Calculated properties

formula; symmetry; system; method; total-energy difference E − E_P3m1 [meV atom⁻¹]
2H-SiC; P63mc; started as wurtzite; MACE-MPA-0 (machine-learned potential); 6.62
zinc-blende GeC; F-43m; -; r²SCAN; -1.06
CdHgSe2 (cadmium mercury selenide); No. 160; -; r²SCAN+rVV10; -2.70
15R-ZnS; -; -; PBE; 0.44